First-principles data

Calculations on rocksalt CaSe (#225) (at 1.5 GPa) with GW (G0W0 from PBE) yield a computed direct gap E<sub>g</sub>,dir of 4.555 eV. As measured, CaSe (NaCl structure, Fm-3m) at ambient pressure has a smallest direct gap of 4.9 eV (2 K, at X). With WC, we obtain for InBN<sub>2</sub> (#115) a computed direct gap E<sub>g</sub>,dir of 0.821 eV.